Within r²SCAN, monoclinic RaPt₂S₄ [No. 11] is found to have a calculated Eg^dir (with SOC) of 1.54 eV.
Within r²SCAN, hexagonal NiZn₂Ga [No. 194] is found to have a ħω_p (intraband, unscreened) of 6.49 eV, a minimum Drude plasma frequency over polarization directions of 4.90 eV, a first (lowest) plasmon energy of 14.30 eV, a solar absorptivity of the opaque material of 39 %, a visible light transmittance of a 10 nm film of 18 % and a width of the hyperbolic frequency range of 0.15 eV.